DFT results

Q: What does DFT (PBE) give for a (11-20) slab of indium mononitride (≈7-Å-thick layer)?
A: The theoretical smallest valence-to-conduction band gap at the same k-point is 0.667 eV.

Q: What does PBE+D3(BJ) give for Y2C2IBr [Cm]?
A: The atomic volume is 22.6 Å³/atom.

Q: What does MACE-MPA-0 (machine-learned potential) give for Li3Mg2 [C2/m]?
A: The modulus of rigidity (Hill average) is 13.04 GPa and the VRH Young's modulus is 33.17 GPa.

Task: estimate the DFT (LDA) result for CaSnGeO5 [C2/c] (remark: doubtful).
Answer: hole effective mass mh* harmonically averaged over directions 3.026 m0

Q: What does HSE06@PBE give for Si3GeN4O2 [P1]?
A: The theoretical VBM–CBM gap is 5.82 eV.

Task: estimate the DFT (PBE) result for a (0001) slab of corundum-type dititanium trioxide (9.3 Å slab).
Answer: mean NN distance 1.947 Å, film thickness t from the outermost nuclear positions 8.015 Å and minimum atomic pair distance r_min 1.835 Å

Q: What does MACE-MPA-0 (machine-learned potential) give for RuPtO4 [Cmmm]?
A: The incompressibility is 192 GPa.

Q: What does DFT (LDA) give for the (11-20) surface of GaAlAsBi [R3m] (10.8 Å film)?
A: The electron affinity (EA) is 4.53 eV.